compound & symmetry & case & functional & remark & isotropic ¹³⁹La hyperfine coupling a [MHz] & axial ¹³⁹La hyperfine coupling b (A∥ = a + 2b) [MHz] \\
\hline
hexagonal La2O3 & P-3m1 & vacancy of La, charge 0, spin 1/2, about C1 symmetry, nucleus: La with 7 O at 2.27 to 2.86 Å, 3.35 Å from the atom with the most spin & PBEsol on HSE06 geometries & a lower, rearranged state exists; the state is in doubt; the isotropic part lacks core polarization & 6.76 & 15.0 \\